DFT results

PBEsol predicts that a neutral interstitial oxygen atom in SrRu2SiP (space group I4mm) (25-atom cell, chemical potentials of the pure elements) has a formation energy of -3.33 eV. PBEsol predicts that a neutral H interstitial in Fe2TlS2 (space group I4/mmm) (25-atom cell, from the pure elements) has a formation energy of 0.90 eV. PBEsol gives a neutral O interstitial in Sc2BiO (space group P4/nmm) (32-atom cell, from the pure elements) a formation energy of -3.54 eV. MACE-MPA-0 (machine-learned potential) predicts that a neutral copper antisite on the palladium site (site 1 of 2) in RhPd4Cu5 (space group P4/mmm) (40-atom cell, chemical potentials of the pure elements) has a formation energy of 0.10 eV. HSE06 predicts that a neutral N vacancy (site 5 of 6) in HfZrTi4N6 (space group P3m1) (48-atom cell, from the pure elements) (remark: doubtful: it includes the strain energy of another functional's geometry) has a formation energy of 2.59 eV. r2SCAN gives a neutral germanium vacancy (4-fold site) in Ca2PtGe2 (space group C2/m) (30-atom cell, chemical potentials of the pure elements) a formation energy of 1.70 eV. PET-OMAD-S (machine-learned potential) gives a neutral In vacancy (next to 2 As and 2 Sb) in In4As3Sb (space group P-4m2) (32-atom cell, from the pure elements) a formation energy of 2.27 eV. PBEsol predicts that a neutral Al-on-Ti antisite in SrTiPt2Al (space group I-4m2) (25-atom cell, from the pure elements) has a formation energy of -0.61 eV. MACE-MPA-0 (machine-learned potential) gives a neutral zirconium vacancy (site 1 of 2) in Zr2TiGeO8 (space group P1) (36-atom cell, chemical potentials of the pure elements) a formation energy of 12.81 eV. rev-vdW-DF2 gives a neutral As vacancy (site 2 of 2) in Ti2As (space group P31m) (54-atom cell, As-rich) (remark: doubtful: it includes the strain energy of another functional's geometry) a formation energy of 3.16 eV. AM05 gives a neutral Cu vacancy in CuAl2O4 (space group Fd-3m) (28-atom cell, from the pure elements) (remark: doubtful: it includes the strain energy of another functional's geometry) a formation energy of 3.17 eV. PET-OMAD-S (machine-learned potential) gives a neutral Se vacancy (next to 1 Mo and 2 Re) in Mo3ReS4Se4 (space group Pmm2) (24-atom cell, from the pure elements) (remark: doubtful: it includes the strain energy of another functional's geometry) a formation energy of 1.74 eV. MACE-MPA-0 (machine-learned potential) predicts that a neutral silicon vacancy (site 1 of 3) in Ti13Si3 (space group Pmm2) (32-atom simulation cell, Si-rich chemical potentials) has a formation energy of 3.68 eV. LDA gives a neutral Au-on-Ag antisite (next to 4 Te) in AuAg5Te8 (space group I-4) (28-atom cell, from the pure elements) (remark: doubtful: it includes the strain energy of another functional's geometry) a formation energy of 0.11 eV. HSE06 gives a neutral Nb-on-Mo antisite (site 2 of 5) in NbWMo14 (space group P4/mmm) (32-atom cell, from the pure elements) (remark: doubtful: it includes the strain energy of another functional's geometry) a formation energy of -0.55 eV. r2SCAN+rVV10 gives a neutral tellurium vacancy (site 2 of 4) in ordered Sn0.4Ge0.6Se0.2Te0.8 (space group Cm) (30-atom cell, chemical potentials of the pure elements) a formation energy of 2.47 eV.